Computed values

A surface Zn atom (bonded to 4 O; 2.6 Å below the adsorbate-free surface's top heavy atom) beside the adsorbed product of the step O-Si(OEt)3* + H2O → O-Si(OH)(OEt)2* + EtOH (earlier: Si(OEt)4 binds at O-H and loses OEt as EtOH) on InGaZnO4 (amorphous, 6.9 surface OH per nm²) (coverage 0.86 per nm²) was studied in PBEsol ΔSCF on r2SCAN+rVV10 geometries (remark: its lab check passed, but had no case like this; one small patch, and a learned potential made the glass; the surface is metastable, as it has a lower form; its calibration, in a metal, may not carry over; the product may have lower forms), where its Zn 2p3/2 core ionization energy (relative to the vacuum level of the surface with no adsorbate, calibrated using one experimental peak) equals 1025.84 eV.

Within PBEsol ΔSCF on r2SCAN+rVV10 geometries, a surface Zn atom (bonded to 2 O and 2 F, and to O of the adsorbate; 2.6 Å below the adsorbate-free surface's top heavy atom) beside reacted acetylacetone (enol) (split into C5H7O2 (on Zn) and H (on O)) on wurtzite ZnO(10-10) face after fluorination to 11.9 F atoms per nm² (coverage 0.75 per nm²) (remark: its lab check passed, but had no case like this; the surface is metastable, as it has a lower form; its calibration, in a metal, may not carry over; other products may be lower) is found to have a Zn 2p3/2 core ionization energy (relative to the vacuum level of the surface with no adsorbate, calibrated using one experimental peak) of 1028.27 eV.